Computed values

Task: estimate the r2SCAN meta-GGA result for a (1 2 0)-oriented surface of AgCuZnSiS4 [P2_1/c, no. 14].
Answer: surface energy γ 0.29 J/m2

Task: estimate the r2SCAN meta-GGA result for the (21-30) surface of LaNi2Rh3 [P6/mmm] (no spin).
Answer: surface energy γ 2.00 J/m2

Q: What does r2SCAN meta-GGA give for the (100) surface of Sr2MgGeO5 [Ima2]?
A: The surface energy γ is 1.20 J/m2.

Q: What does r2SCAN+rVV10 give for a (1 1 1)-oriented surface of spinel ZnSc2Se4?
A: The surface energy γ is 0.81 J/m2.

Task: estimate the r2SCAN meta-GGA result for a (1 0 0)-oriented surface of Ta2Ni3Pd3 [P4mm, no. 99] (nonmagnetic calculation).
Answer: surface energy γ 2.48 J/m2

Task: estimate the r2SCAN meta-GGA result for the (100) surface of AgBi2O4 [P4/ncc].
Answer: surface energy γ 0.34 J/m2

Q: What does r2SCAN meta-GGA give for a (0 1 0)-oriented surface of BeAl2SnN4 [Pmc2_1, no. 26]?
A: The surface energy γ is 2.24 J/m2.

Q: What does r2SCAN meta-GGA give for the (100) surface of B5C6N5 [Cc]?
A: The surface energy γ is 0.05 J/m2.